## Tl$_6$Ti$_2$O$_7$ (space group R$\bar{3}$)
DFT (r2SCAN) results
r2SCAN-calculated ε$_{inf}$: 6.55

## Li$_3$Ag$_{14}$IBr$_{18}$ (space group Cm)
DFT (r2SCAN) results
r2SCAN-calculated ε$_{inf}$: 4.13

## BeGe20Si10N40 (space group Pm)
DFT (r2SCAN) results
r2SCAN-calculated ε$_{inf}$: 4.64

## LuCdAsSe (space group Pnma)
DFT (r2SCAN) results
r2SCAN-calculated ε$_{inf}$: 9.74